Simulation summary

Calculations on a substrate-free ZrO2 film with a thickness of 8 cation layers, cut parallel to the (101) plane of the polar Pca21 crystal (polar axis c, with 4 H2O taken up on each face per 37 Å² cell) with LDA on r2SCAN+rVV10 geometries (remark: not checked against measurements) yield an energy of the parent bulk crystal relative to the bulk monoclinic (P21/c) phase of 40.1 meV per cation.
With HSE06 on r2SCAN+rVV10 geometries, we obtain for a substrate-free HfO2 film with a thickness of 6 cation layers, cut parallel to the (001) plane of the polar Pca21 crystal (polar axis c, 1×2 cell, with 1 × (OH⁻ added on the positive face and H⁺ added on the negative face) per 52 Å² cell) (remark: not checked against measurements) an energy of the parent bulk crystal relative to the bulk monoclinic (P21/c) phase of 72.4 meV per cation.
With LDA on r2SCAN+rVV10 geometries, we obtain for a t-Hf0.5Zr0.5O2 (110) slab in vacuum (P42/nmc, 3 cation layers) (indexed on a 3.6 × 3.6 × 5.2 Å cell, Hf and Zr in alternate planes, bare) (remark: not checked against measurements) an energy of the parent bulk crystal relative to the bulk monoclinic (P21/c) phase of 84.7 meV per cation.